First-principles data

r²SCAN+D4 run on rhombohedral GeSe finished: net magnetization = 0.00 μB per atom
r2SCAN run on Hf₅Zr₄Pt₁₈ in #216 finished: net magnetization = 0.00 μB per atom
r2SCAN run on KBiS2 in C2/m finished: net magnetization = 0.00 μB per atom
r²SCAN+rVV10 run on NbF4 in I4/mmm finished: net magnetization = 0.00 μB per atom
r2SCAN run on AlAsO₄ in #13 finished: net magnetization = 0.00 μB per atom
r2SCAN run on ScGaO₃ in #62 finished: net magnetization = 0.00 μB per atom
r2SCAN run on KCaInI₄ in #62 finished: net magnetization = 0.00 μB per atom
r2SCAN run on Pt₃In₂ in #194 finished: net magnetization = 0.00 μB per atom
r2SCAN run on KTi₄O₆ in #11 finished: net magnetization = 0.00 μB per atom
r²SCAN+rVV10 run on RbKCuVSe₄ in #13 finished: net magnetization = 0.00 μB per atom
r²SCAN+rVV10 run on Cd₂Zn₂(SH)S₃Br in #11 finished: net magnetization = 0.00 μB per atom
r2SCAN run on LiTiW₃Si₈N₁₆ in #187 finished: net magnetization = 0.00 μB per atom